1. LaYO3 in P3m1, 1 + 1 superlattice: DFT (PBEsol) average ε∞ 4.664